DFT results

| compound | system | theory | remark | result |
|---|---|---|---|---|
| amorphous In-Ga oxide (In:Ga = 3:1) | In atom (bonded to 5 O; 2.69 Å from the defect) at interstitial H (charge +1; as a hydroxyl; nearest metals Ga at 2.4 Å, In at 2.6 Å, In at 2.7 Å, In at 3.4 Å and In at 3.6 Å) | DFT (r2SCAN) | such values missed their lab check, which had only other elements; a learned potential made the glass; the sign means little, as η is near 1 | quadrupole coupling C_Q of ¹¹⁵In 169 MHz; field-gradient asymmetry η 1 |
| amorphous In-Zn-O with In:Zn = 2:1 | In atom (bonded to 6 O at 2.12 to 2.27 Å), defect-free, quenched sample 5 | r2SCAN with semicore states | such values missed their lab check, which had only other elements; a learned potential made the glass | quadrupole coupling C_Q of ¹¹⁵In -162 MHz |
| amorphous In-Ga-Zn-O (In:Ga:Zn = 3:1:1) | In atom (bonded to 5 O; 3.17 Å from the defect) at interstitial H (charge -1; as H on metal; nearest metals In at 1.7 Å, Ga at 2.4 Å, Ga at 2.9 Å, In at 2.9 Å and In at 3.2 Å) | LAK on r2SCAN geometries | such values missed their lab check, which had only other elements; a learned potential made the glass; usually not the lowest form at this charge | quadrupole coupling C_Q of ¹¹⁵In 166 MHz |
| amorphous In-Ga-O with In:Ga = 2:1 | In atom (bonded to 5 O; 3.19 Å from the defect) at an O vacancy with one H 4.1 Å away (charge -1; as H on metal; the missing O was bonded to 1 In and 2 Ga; the metals nearest to the vacant site are In at 1.6 Å, In at 1.6 Å, In at 2.9 Å, In at 3.2 Å and Ga at 3.5 Å) | LAK on r2SCAN geometries | such values missed their lab check, which had only other elements; a learned potential made the glass; metals trap two of the electrons, and in HSE06 such forms are almost never as stable as charge +1 | quadrupole coupling C_Q of ¹¹⁵In 192 MHz |
| amorphous In-Ga-O with In:Ga = 1:1 | In atom (bonded to 6 O; 3.36 Å from the defect) at interstitial H (charge +1; as a hydroxyl; nearest metals In at 2.6 Å, In at 2.6 Å, In at 3.0 Å, In at 3.4 Å and In at 3.4 Å) | HSE06 on r2SCAN geometries | such values missed their lab check, which had only other elements; a learned potential made the glass; the sign means little, as η is near 1 | quadrupole coupling C_Q of ¹¹⁵In 151 MHz |
| amorphous In-Zn-O with In:Zn = 5:1 | In atom (neighbours O at 2.10, 2.16, 2.16, 2.21, 2.22 and 2.35 Å; nearest metal In at 2.95 Å; 2.31 Å from the defect) at an O vacancy (charge +2; the missing O was bonded to 4 In; nearest metals In at 2.3 Å, In at 2.7 Å, In at 2.7 Å, In at 2.9 Å and In at 3.5 Å) | DFT (r2SCAN) | such values missed their lab check, which had only other elements; a learned potential made the glass; includes a lasting rearrangement of the glass | quadrupole coupling C_Q of ¹¹⁵In 210 MHz; field-gradient asymmetry η 0.69 |
| amorphous In-Ga-Zn-O (In:Ga:Zn = 4:2:3) | In atom (bonded to 5 O; to 6 O without the defect; 2.75 Å from the defect) at an O vacancy holding one H (charge -1; as H on metal; the missing O was bonded to 3 In and 1 Zn; nearest metals In at 2.0 Å, In at 2.0 Å, Zn at 2.3 Å, In at 2.7 Å and Zn at 3.2 Å) | LAK on r2SCAN geometries | such values missed their lab check, which had only other elements; a learned potential made the glass; it may ionize in a larger cell; metals trap two of the electrons, and in HSE06 such forms are almost never as stable as charge +1 | quadrupole coupling C_Q of ¹¹⁵In -157 MHz |
| amorphous In-Ga-Zn oxide (In:Ga:Zn = 3:1:2) | In atom (bonded to 6 O; 2.37 Å from the defect) at interstitial H (charge +1; as a hydroxyl; nearest metals In at 2.4 Å, In at 2.4 Å, Ga at 2.4 Å, Zn at 2.6 Å and Zn at 3.2 Å) | DFT (r2SCAN) | such values missed their lab check, which had only other elements; a learned potential made the glass | quadrupole coupling C_Q of ¹¹⁵In 169 MHz; field-gradient asymmetry η 0.72 |
| amorphous In-Ga-Zn-O (In:Ga:Zn = 5:1:6) | In atom (bonded to 5 O; 3.00 Å from the defect) at interstitial H (charge +1; as a hydroxyl; nearest metals Zn at 2.4 Å, Zn at 2.4 Å, In at 2.6 Å, Ga at 2.7 Å and In at 2.9 Å) | DFT (r2SCAN) | such values missed their lab check, which had only other elements; a learned potential made the glass | quadrupole coupling C_Q of ¹¹⁵In 198 MHz; field-gradient asymmetry η 0.71 |
| amorphous In-Ga oxide (In:Ga = 1:2) | In atom (bonded to 5 O; to 6 O without the defect; 2.44 Å from the defect) at an O vacancy (charge 0; the missing O was bonded to 3 In and 1 Ga; nearest metals In at 1.7 Å, Ga at 2.1 Å, In at 2.3 Å, In at 2.4 Å and Ga at 3.0 Å) | HSE06 on r2SCAN geometries | such values missed their lab check, which had only other elements; a learned potential made the glass | quadrupole coupling C_Q of ¹¹⁵In -259 MHz |
| amorphous In2O3 | In atom (neighbours O at 2.06, 2.14, 2.16 and 2.18 Å; H at 1.88 Å; nearest metal In at 3.21 Å; 1.88 Å from the defect) at an O vacancy holding one H (charge +1; as H on metal; the missing O was bonded to 4 In; nearest metals In at 1.9 Å, In at 2.2 Å, In at 2.2 Å, In at 2.7 Å and In at 3.4 Å) | DFT (r2SCAN) | such values missed their lab check, which had only other elements; a learned potential made the glass | quadrupole coupling C_Q of ¹¹⁵In 176 MHz; field-gradient asymmetry η 0.12 |
| amorphous In-Ga-Zn oxide (In:Ga:Zn = 1:1:2) | In atom (bonded to 5 O; to 6 O without the defect; 3.21 Å from the defect) at interstitial H (charge +1; as a hydroxyl; nearest metals Zn at 2.4 Å, Zn at 2.4 Å, Zn at 2.5 Å, In at 2.7 Å and Zn at 2.8 Å) | LAK on r2SCAN geometries | such values missed their lab check, which had only other elements; a learned potential made the glass; includes a lasting rearrangement of the glass | quadrupole coupling C_Q of ¹¹⁵In 131 MHz |